Calculated properties

Calculations on RbNaMg2Sb2 in P4mm with TPSS yield a computed minimum vertical band gap of 1.095 eV.

With MACE-MPA-0 (machine-learned potential), we obtain for W4Ti3 in R3m a bulk modulus K of 195 GPa.

Calculations on BaGeMg in #129 with MACE-MPA-0 (machine-learned potential) yield a heat of formation of -0.54 eV atom⁻¹.

With hybrid DFT (HSE06), we obtain for Mo₃Rh₅ in #38 an atomic volume of 14.0 Å³/atom.

With PET-OMAD-S+D3(BJ) (machine-learned potential), we obtain for MgS₂Zn in #122 a direction-averaged lattice contribution to the thermal conductivity at 300 K of 12.81 W/m·K, a lattice thermal conductivity perpendicular to the c axis at 300 K of 12.82 W/m·K, a phonon thermal conductivity along the c-axis at 300 K of 12.79 W/m·K and a lattice thermal conductivity (κ_xx + κ_yy + κ_zz)/3 at 300 K with one isotope per element of 13.18 W/m·K.

With rSCAN, we obtain for Br₄ClI₃Pb₄ in #8 (remark: doubtful: it includes the strain energy of another functional's geometry) a heat of formation of -1.09 eV atom⁻¹.

Calculations on CuMg₆Zn in #139 with DFT-PBEsol yield a lowest ω_opt(Γ) (< 0 if imaginary) of 58.34 cm-1, a ρ_ab (phonon-limited, 300 K) of 6.315 μΩ·cm, a phonon-limited electrical resistivity ρ_c at 300 K of 6.207 μΩ·cm, a λ_e-ph of 0.364 and an average distance an electron travels between collisions at 300 K of 15.12 nm.

With hybrid DFT (HSE06), we obtain for Ce3SnO8 in Pm-3m an atomic volume of 12.6 Å³/atom.

Calculations on Rb2HgGeSe4 in I-42m with HSE12 yield a computed bandgap energy of 2.93 eV.

With MACE-MPA-0 (machine-learned potential), we obtain for chalcopyrite AgInTe₂ (biaxially strained by -0.8% in the (100) plane) a strain energy of 0.430 meV/atom and a mean biaxial stress (tension positive) of -0.247 GPa.

With r2SCAN+SOC, we obtain for HfTiSi2 in Amm2 an electronic DOS in a window of about ±0.2 eV centered on the Fermi energy of 0.288 states/eV per atom and a Fermi velocity averaged over the Fermi surface of 3.903 10⁵ m/s.

Calculations on As₃Ga₄InNSb in #8 with PET-OMAD-S (machine-learned potential) yield a bulk modulus K of 68 GPa.